DFT results

orthorhombic Li₂Ag₂GeS₄ in No. 68
functional: r2SCAN
formation energy per atom: -0.70 eV atom⁻¹

monoclinic ordered GeTe₀.₅S₀.₅ in No. 7
functional: PBE
formation energy per atom: -0.13 eV atom⁻¹